Calculated properties

| Formula | Theory | Remark | Conduction offset (film less substrate) [eV] |
|---|---|---|---|
| calcium chromate (101)/platinum diarsenide (110) interface | r²SCAN+rVV10 with HSE06 band edges | this method missed its lab check | 0.03 |
| P63/m Si3N4(0001) on P63mc PbI2(0001) [4H polytype] | r²SCAN+rVV10 with HSE06 band edges | this method missed its lab check | 4.83 |
| lithium oxide (111)/bismuth oxyselenide (112) interface | r²SCAN+rVV10 with HSE06 band edges | - | 4.94 |
| Fm-3m PbS(110) on Ia-3 Y2O3(110) | r²SCAN+rVV10 with HSE06 band edges | this method missed its lab check | -3.06 |
| P4/nmm PbBrF(001) on P63/mmc BN(0001) | r²SCAN+rVV10 with HSE06 band edges | this method missed its lab check | -3.15 |
| F-43m GaN(100) on I23 Bi12GeO20(100) | r²SCAN+rVV10 with HSE06 band edges | this method missed its lab check | 0.19 |
| tantalum pentoxide (100)/BiAlO3(11-20) interface | r²SCAN+rVV10 with HSE06 band edges | this method missed its lab check | 0.58 |
| lead sulfide (100)/AlGaAs2(100) [zincblende (110)] interface | r²SCAN+rVV10 with HSE06 band edges | this method missed its lab check | -1.78 |
| bismuth sulfide (100)/HgCdTe2(100) [zincblende (110)] interface | r²SCAN+rVV10 with HSE06 band edges | this method missed its lab check | -0.04 |
| lead fluoride (110)/potassium zinc fluoride (110) interface | r²SCAN+rVV10 with HSE06 band edges | this method missed its lab check | -0.55 |
| lead selenide (111)/SrZn2As2(0001) interface | r²SCAN+rVV10 with HSE06 band edges | this method missed its lab check | -0.65 |
| lanthanum rhodate (100)/bismuth metasilicate (110) interface | r²SCAN+rVV10 with HSE06 band edges | this method missed its lab check | -0.13 |